Computed values

| Crystal | Space group | Case | Theory | Result | observed |
|---|---|---|---|---|---|
| Be1 F3 K1 | Pnma | - | r2SCAN, of the electrons alone, at long wavelengths | birefringence magnitude 0.006; index of refraction 1.356 | - |
| Bi1 In3 Na1 | P4mm | - | r2SCAN+rVV10 | volume per atom 26.6 Å^3/atom | - |
| Bi2Sb4Te3 | P-3m1 | no spin | DFT (r2SCAN) | formation energy per atom -0.14 eV per atom | - |
| CdMo6Se8 | R-3 | - | DFT (r2SCAN) | width of the hyperbolic energy window 0.00 eV; C* 5; lightness in CIE L*a*b* colour space 72; a* -2; CIELAB b* 5; lowest plasma energy E$_{p}$ over electric-field directions 1.30 eV | - |
| Ba1 Pb1 | Cmcm | - | r2SCAN+rVV10 | formation energy per atom -0.79 eV per atom | formation enthalpy = -150 kJ/mol |
| RbTeO3 | Fm-3m | - | hybrid DFT (HSE06) | volume per atom 13.9 Å^3/atom | - |
| Fe2 Mn1 | I4/mmm | - | DFT (r2SCAN) | net spin moment 0.00 Bohr magnetons per atom | - |
| Cs6 O1 Te2 | Fm$\bar{3}$m | - | r2SCAN+rVV10 | crystal density 4.79 g/cm3; energy above the lowest-energy combination of other phases -68 meV atom⁻¹; cohesive energy 2.70 eV per atom | - |
| LaNiPbH2 | P63/mmc | - | DFT (r2SCAN) | formation energy per atom -0.54 eV per atom | - |
| H2 Mo1 | Fm$\bar{3}$m | - | DFT (r2SCAN) | crystal density 7.64 g/cm3; energy above the lowest-energy combination of other phases 76 meV atom⁻¹; density of states at the Fermi level 0.39 per eV per atom | - |
| double perovskite La$_{2}$ZnTiO$_{6}$ | - | - | DFT (r2SCAN) | net spin moment 0.00 Bohr magnetons per atom | - |
| Na4 O12 Sn1 W3 | Cc | gap: G0W0 | the Bethe-Salpeter equation (on r2SCAN's bands) | BSE binding energy of the lowest singlet exciton 1.158 eV; energy of the first bright exciton relative to the lowest singlet exciton 0.000 meV; offset above S$_{1}$ of the lowest singlet exciton that is not optically dark 0.000 meV; first bright exciton's total oscillator strength 0.53 per nm³; oscillator strength of the first bright exciton along its strongest polarization direction 1.6 per nm³; singlet–triplet energy gap ΔE$_{ST}$ 331.5 meV | - |
| In1 Mo3 Se3 | P6$_{3}$/m | - | DFT (r2SCAN) | net spin moment 0.00 Bohr magnetons per atom | - |
| Fe1 Ta2 W1 | Fm$\bar{3}$m | - | DFT (r2SCAN) | volume per atom 15.6 Å^3/atom | - |
| B1 Ir2 Li1 | R3m | - | the learned potential PET-MAD, at its own relaxed structure and not DFT's | MLFF-relaxed volume 12.19 Å^3/atom; formation energy after relaxation with a machine-learned potential only -0.275 eV per atom; energy above hull after MLIP-only relaxation 163 meV atom⁻¹ | - |
| NaNbO2F2 | P21/c | - | DFT (r2SCAN) | net spin moment 0.00 Bohr magnetons per atom | - |
| Y3P2Se | Immm | - | phonons alone in r2SCAN, at 300 K | r2SCAN electron mean free path at 300 K 13.9 nm | - |
| Tc4Ru | P-3m1 | - | r2SCAN+rVV10 | volume per atom 14.0 Å^3/atom | - |
| rocksalt ZrC | Fm$\bar{3}$m | - | DFT (r2SCAN) | electrical resistivity due to phonon scattering at 300 K in the direction of highest conductivity, calculated with r²SCAN 18.17 micro-ohm cm; r2SCAN electrical resistivity anisotropy ratio (max/min) 1; ρ$_{ph}$(77 K) from Ziman's formula with r2SCAN 0.92 micro-ohm cm; phonon-limited temperature coefficient of resistivity α (r2SCAN, 300 K) 0.50 % per K; r2SCAN Drude scattering time τ at 300 K 25.9 fs; Drude plasma frequency calculated with r2SCAN 3.22 eV | - |
| Hg2 Mg1 S4 Zn1 | P$\bar{4}$m2 | - | hybrid DFT (HSE06) | theoretical E$_{g}$ (direct) 1.80 eV | - |
| Si2 Tc2 Y1 | I4/mmm | - | DFT (r2SCAN) | volume per atom 17.1 Å^3/atom | - |
| Cs3 P7 | P4$_{1}$ | - | DFT (r2SCAN) | formation energy per atom -0.56 eV per atom | - |
| Ge1 Na2 S4 Zn1 | Pc | - | DFT (r2SCAN) | r2SCAN electronic dielectric constant 4.26 | - |
| Au1 Br2 Cl1 Rb1 | C2/m | - | hybrid DFT (HSE06) | theoretical bandgap energy 0.76 eV | - |
| Au4 Cd2 Na1 | I4/mmm | - | DFT-PBEsol | phonon contribution to the resistivity at T = 300 K along the best-conducting axis 8.18 micro-ohm cm; resistivity anisotropy ρ$_{max}$/ρ$_{min}$ 1.04; resistivity due to phonon scattering at 77 K, calculated with Ziman's formula 1.83 micro-ohm cm; phonon-limited TCR at 300 K 0.34 % per K; Drude scattering time τ at 300 K 18.2 fs; plasma frequency (PBEsol) 5.70 eV | - |
| ilmenite-type MgSnO3 | R-3 | - | vdW-DF3-opt2 | net spin moment 0.00 Bohr magnetons per atom | - |
| Be4 Ge1 Ni1 | F$\bar{4}$3m | - | DFT (r2SCAN) | crystal density 4.96 g/cm3; energy above the lowest-energy combination of other phases 230 meV atom⁻¹; cohesive energy 3.95 eV per atom; density of states at the Fermi level 0.40 per eV per atom | - |
| Ba2 O6 Po1 Zr1 | R$\bar{3}$ | - | DFT (r2SCAN) | net spin moment 0.00 Bohr magnetons per atom | - |
| Cl6 Cs1 Hg2 Sc1 | I$\bar{4}$m2 | - | r2SCAN+rVV10 | volume per atom 36.5 Å^3/atom | - |
| In3 Sn2 Sr1 | Cmmm | - | r2SCAN, from the optical spectrum | Drude plasma frequency 6.40 eV | - |
| Li1 S2 Sc1 | I4$_{1}$/amd | - | DFT (r2SCAN) | volume per atom 17.8 Å^3/atom | - |
| CaAuAs | P-62m | - | DFT (r2SCAN) | volume per atom 21.1 Å^3/atom | - |